## the reaction MoO2Cl2* → MoO2Cl* + Cl* on Mo(321)
RPBE//rev-vdW-DF2 results
remark: it probably has a faster way to split; no saddle, as the path falls straight to the products
barrier along the proposed path, relative to the adsorbed reactant: 0.25 eV
maximum energy along the proposed reaction path, relative to the gas-phase reactant: -3.90 eV